Calculated properties

- Ba2Cu2MnO2Te2 (I4/mmm): DFT-r2SCAN highest magnetic moment on any atom 4.07 Bohr magnetons, net magnetization 0.00 T, min(E_non-FM) − E_FM -42.5 meV per magnetic atom